Computed values

Task: estimate the r2SCAN meta-GGA result for Ba4Y2Cu6O13 [#69].
Answer: electron effective mass m_n* (density of states) 1.5 m0, effective conduction band density of states (300 K) 4.4e+19 cm⁻³, energy offset of the next same-spin conduction band 0.00 eV, hole effective mass m_h* 0.66 m0, valence-band density-of-states effective mass 2.8 m0 and effective density of states in the valence band at 300 K 1.2e+20 cm⁻³

Task: estimate the r2SCAN meta-GGA result for Ca8In2Bi [#71].
Answer: n(Bi 6p) per atom summed over filled states 4.8 and occupied Bi 6p band centre relative to E_F -3.06 eV